DFT results

| Formula | Space group | lab value | Method | Result |
|---|---|---|---|---|
| Cd2Zn2S3Se | P3m1 | - | PET-OMat-S (machine-learned potential) | elastic stiffness coefficient c44 20.18 GPa; isotropic Poisson ratio (VRH) 0.322; polycrystalline longitudinal sound velocity 4.287 km s⁻¹; transverse sound velocity vt of the polycrystalline aggregate 2.197 km s⁻¹; θD from elastic constants 254.2 K |
| alpha-cristobalite-like carbon dioxide | - | - | DFT-LDA | elastic stiffness coefficient c44 207.1 GPa |
| wurtzite InP | P63mc | InP (F-43m): Poisson's ratio = 0.36, longitudinal speed of sound = 4.99 km/s, Debye temperature = 425 K; InP (sphalerite, F-43m): Knoop hardness = 535 kgf/mm², or 5.25 GPa (H15 load); InP (zincblende, F-43m): transverse speed of sound = 3.1 km/s (300 K) | PET-OMAD-S+D3(BJ) (machine-learned potential) | elastic stiffness coefficient c44 26.40 GPa; isotropic Poisson ratio (VRH) 0.310; theoretical Vickers hardness (Hv, empirical model) 4.564 GPa; polycrystalline longitudinal sound velocity 4.736 km s⁻¹; transverse sound velocity vt of the polycrystalline aggregate 2.483 km s⁻¹; θD from elastic constants 283.9 K |
| trigonal AlGa2P2Sb | P3m1 | - | DFT (PBE) | elastic stiffness coefficient c44 34.64 GPa; isotropic Poisson ratio (VRH) 0.253; theoretical Vickers hardness (Hv, empirical model) 5.712 GPa; polycrystalline longitudinal sound velocity 5.293 km s⁻¹; transverse sound velocity vt of the polycrystalline aggregate 3.042 km s⁻¹; θD from elastic constants 350.2 K |